Simulation summary

## bare W(110), surface W atom (bonded to H and 10 W, and to Si of the adsorbate; level with the adsorbate-free surface's top heavy atom; one of 2 alike) beside reacted SiH3Cl (split into SiH3 (on W) and Cl (on W)), coverage 0.88 per nm²
r²SCAN ΔSCF on r²SCAN+rVV10 geometries results
remark: its lab check passed, but had no case like this; other products may be lower
W 4f7/2 core-level binding energy relative to EF (calibrated against one experimental peak): 31.05 eV
EB(W 4f7/2) − EB(substrate W 4f7/2): -0.34 eV
W 4f7/2 CLS in the initial-state approximation, relative to the substrate peak: -0.26 eV
ΔBE_final(W 4f7/2) vs. substrate peak: -0.08 eV